Simulation summary

HSE06 on r²SCAN geometries gives an O atom (bonded to 1 In, 1 Ga and 1 Zn; 3.53 Å from the defect) at interstitial H (charge -1; as H on metal; nearest metals Zn at 1.7 Å, Zn at 1.9 Å, Zn at 2.1 Å, Ga at 2.7 Å and Zn at 2.7 Å) in a-InGaZnO₄ at a low density of 5.53 g/cm³ (remark: such values missed their lab check; a learned potential made the glass; usually not the lowest form at this charge) a ¹⁷O quadrupolar coupling constant C_Q of 4.63 MHz.